C on O's site near the interface of amorphous SiO2 on β-Ga2O3(-201), β-Ga₂O₃, d = 3.2 Å from interface 1 / HISS (remark: one site in one model; a metastable level in HSE06; includes a wider rearrangement of the stack; the same calculation in HSE06 missed its lab check) / ε(+3/+2) above the β-Ga₂O₃ valence band maximum 2.47 eV / ε(+2/+1) above the β-Ga₂O₃ valence band maximum 3.95 eV
V_O–NH complex near the a-Al₂O₃/β-Ga₂O₃(2̄01) interface, β-Ga₂O₃, d = 1.1 Å from interface 1 / TASK (remark: one site in one model; the passivant doesn't stay bonded at the defect; includes a wider rearrangement of the stack; the same calculation in HSE06 missed its lab check) / ε(+2/0) above the β-Ga₂O₃ valence band maximum 0.57 eV